[r2SCAN+rVV10] AgKBr3 (Pnma): ΔEf = -1.0 eV per atom
[r²SCAN] VB4 (Pnnm): magnetization M = 0.0 μB per atom
[r²SCAN] Pt3Ti5C (P6_3/mcm): magnetization M = 0.0 μB per atom
[r²SCAN] SnTaCs3P4 (Cmm2): density = 3.98 g cm⁻³, formation energy ΔEcp relative to the most competing phases = 122 meV atom⁻¹, cohesion energy = 3.52 eV per atom